Calculated properties

ScRuB4 (Cmmm); r2SCAN (remark: metallic, and in good metals electrons carry most of the heat); bulk over shear modulus 1.32; longitudinal sound speed 9.39 km/s; transverse sound speed 5.77 km/s; mean sound speed 6.36 km/s; Debye temperature 897 K; minimum lattice thermal conductivity 2.6 W/(m K)